Calculations on the Gd_Zn defect in IGZO (R3m) (modeled as ordered, charge state q = +1) with HSE06 (remark: its small supercell probably lowers the symmetry) yield a distance from Gd to O (the nearest O) of 2.14 Å, a stretching force constant between Gd and O (the nearest O) of 10.7 eV/Å², a distance from Gd to O (the 2nd to 4th nearest O) of 2.15 Å, a stretching force constant between Gd and O (the 2nd to 4th nearest O) of 10.1 eV/Å², a distance from Gd to O (the 5th nearest O) of 2.43 Å and a stretching force constant between Gd and O (the 5th nearest O) of 1.4 eV/Å².